First-principles data

Task: estimate the r²SCAN+rVV10 result for corundum-type Ti2O3 in R-3c.
Answer: crystal elongation from the Wulff construction 1.12, Wulff shape flatness 1, relative area of the most exposed facet family in the Wulff construction 53 %, mean surface energy of the equilibrium morphology 1.63 J/m^2, formation energy at a particle size of 5 nm -3.088 eV per atom and Wadell sphericity of the Wulff polyhedron 0.93

Task: estimate the DFT-PBEsol result for Cu7Ge in Fm-3m.
Answer: volume per atom 12 Å3/atom

Task: estimate the DFT-r2SCAN result for GaGeO3 in P-31m.
Answer: average electron effective mass 0.30 mₑ

Q: What does DFT-HSE06 give for a neutral S vacancy in PtSiS in Pca21 (S-rich)?
A: The energy of formation is 3.7 eV.